First-principles data

At the ωB97X-D3(BJ) level, gaseous GeHI⁻ (doublet, anion of: iodogermylene) shows a ZPE of 0.163 eV.

At the ωB97X-D3(BJ) level, gaseous IrH(CO) (name: carbonylhydridoiridium) shows a ZPE of 0.427 eV.

According to ωB97X-D3(BJ), gaseous Co(C2Me2)(CO)(NO)⁺ (doublet, cation of: (2-butyne)(carbonyl)(nitrosyl)cobalt) has a ZPE of 2.725 eV.

According to ωB97X-D3(BJ), gaseous SnMe(NH2)3 (name: triamido(methyl)tin) has a ZPE of 3.046 eV.

At the ωB97X-D3(BJ) level, gaseous Sn(NMe2)4⁻ (doublet, anion of: tetrakis(dimethylamido)tin (TDMASn)) shows a ZPE of 8.815 eV.

At the ωB97X-D3(BJ) level, gaseous RuO2F⁻ (singlet, anion of: fluorodioxoruthenium) shows a ZPE of 0.188 eV.

According to ωB97X-D3(BJ), gaseous MoMe(CO)3 (name: tricarbonyl(methyl)molybdenum) has a ZPE of 1.585 eV.

At the ωB97X-D3(BJ) level, gaseous SiMe3F (name: fluorotrimethylsilane) shows a ZPE of 3.102 eV.

According to ωB97X-D3(BJ), gaseous AuCl3 (name: gold trichloride) has a ZPE of 0.095 eV.

According to ωB97X-D3(BJ), gaseous GeOI⁺ (singlet, rearranged, cation of: iodooxogermanium) has a ZPE of 0.091 eV.

According to ωB97X-D3(BJ), gaseous AlH2(NH2)⁻ (doublet, anion of: amidodihydridoaluminium) (remark: the ion is at best metastable) has a ZPE of 0.990 eV, a lowest harmonic frequency of 184 cm-1 and a highest harmonic frequency of 3628 cm-1.

According to ωB97X-D3(BJ), gaseous C2HF⁺ (doublet, cation of: fluoroacetylene) has a ZPE of 0.555 eV, a lowest harmonic frequency of 410 cm-1 and a highest harmonic frequency of 3333 cm-1.

According to ωB97X-D3(BJ), gaseous MoCl4Br⁺ (singlet, cation of: bromotetrachloromolybdenum) has a ZPE of 0.194 eV, a lowest harmonic frequency of 20 cm-1 and a highest harmonic frequency of 468 cm-1.

At the ωB97X-D3(BJ) level, gaseous Pd(PF3)3 (name: tris(trifluorophosphine)palladium) shows a ZPE of 0.842 eV.

At the ωB97X-D3(BJ) level, gaseous SiEtF⁺ (doublet, cation of: ethylfluorosilicon) shows a ZPE of 1.835 eV.

At the ωB97X-D3(BJ) level, gaseous 4-CF3C6H4NH2 (name: 4-(trifluoromethyl)aniline) shows a ZPE of 3.356 eV.